Task: estimate the r2SCAN on HSE06 geometries result for interstitial Cr in diamond cubic Si (Fd-3m) (charge +1, spin 5/2, about Td symmetry, nucleus: Si with 4 Si at 2.33 to 2.35 Å, 4.8 Å from the atom with the most spin, mean of 4 alike) (remark: the isotropic part lacks core polarization).
Answer: Si-29 contact hyperfine constant -3.69 MHz and silicon-29 dipolar hyperfine coupling constant (A∥ − A_iso)/2 -0.27 MHz

Task: estimate the DD-PBE0 on HSE06 geometries result for O on C's site next to interstitial H in 4H-SiC (P63mc) (4H polytype, charge 0, spin 1/2, on the quasi-cubic site of C, about C1 symmetry, nucleus: Si with 1 H at 1.55 Å and 3 C at 1.86 to 1.90 Å, 3.29 Å from the atom with the most spin) (remark: this charge is never the stable one; the isotropic part lacks core polarization).
Answer: Si-29 contact hyperfine constant -230 MHz and silicon-29 dipolar hyperfine coupling constant (A∥ − A_iso)/2 -22.2 MHz